First-principles data

We ran RPBE on V_O near the Al2SiO5/GaN(0001) interface (1.1 Å into the amorphous Al2SiO5 from interface 2, the N face, (000-1), of GaN against Al2SiO5, total charge 0, reaction: among the atoms of the O vacancy + H2, a step that breaks Al-Si and H-H and forms Al-H, Al-H, Al-H, O-Si and Si-H) (remark: one path at one site in one model; not checked against measurements) and found that its initial-state energy, EIS, with the lone neutral site and H2 in the gas phase as the energy zero is 0.54 eV and its formation energy of the final state from the neutral site and gas-phase H2 is 0.46 eV.